Calculated properties

Crystal & Space group & System & Method & Remark & Result \\
\hline
Mn2NiAl3 & P4/mmm & (110) surface, 5.9 Å film & WC & doubtful & spin polarisation near the Fermi level -31.54 % \\
NbMo₂S₂Se₄ & Cm & two-dimensional structure, number of layers: 2 & rVV10 & - & cleavage energy 0.52 J/m2 \\
Y₃NiIn₃Si₂ & P31m & - & r2SCAN meta-GGA & - & lattice constant a 7.200 Å; lattice constant c 4.224 Å \\
CdZn2S3 & P63mc & Au substituting for Zn (site 2 of 2), 1 in 16 & vdW-DF2 & doubtful: the moment doesn't fit the electron count, so bands are partly filled on this k-mesh & net spin moment of the cell 0.554 μB; largest spin moment on one atom 0.142 μB \\
Au₈Sn & I4/mmm & - & SevenNet-l3i5 (machine-learned potential) & - & elastic constant C11 116.4 GPa; elastic constant C12 116.0 GPa; elastic constant C13 110.6 GPa; elastic constant C33 126.3 GPa; elastic constant C44 0.24 GPa \\
W₃Ni₂Al₃ & P-62m & - & SOGGA & - & density of states within about 0.4 eV of the Fermi level 0.840 states/eV per atom \\
RuAl₂ & Fddd & calcium-for-ruthenium substitution (CaRu), substitution level 1/8 & DFT-LDA & doubtful & net spin moment of the cell 0.000 μB \\
chalcopyrite InGaSb₂ & - & (110)-oriented surface, 8.9 Å slab & HSE06 hybrid DFT & - & electron affinity 3.73 eV \\